| formula | symmetry | method | onset of strong absorption (10 per μm) [eV] | reflectance at 589 nm [%] | refractive index at 589 nm | extinction coefficient at 589 nm | refractive index at 193 nm | extinction coefficient at 193 nm |
|---|---|---|---|---|---|---|---|---|
| Cd₃Mg₂SSe₄ | No. 8 | TASK | 3.948 | 13.73 | 2.178 | 0.000 | 2.500 | 0.986 |
| Sn₂Zn₄SiGeN₈ | No. 6 | DFT (r2SCAN) | 3.392 | 18.86 | 2.515 | 0.204 | 2.518 | 1.117 |